compound  symmetry  method  average volume per atom [A^3/atom]
In2TeS4  I4/m  r2SCAN+rVV10  25.6
Ti2V3CrB2C4  Amm2  DFT (r2SCAN)  9.3
ordered Mg0.7Zn0.3O  Pmmm  DFT (r2SCAN)  9.4
ordered Ge0.75Si2.25N4  P-6  DFT (r2SCAN)  10.8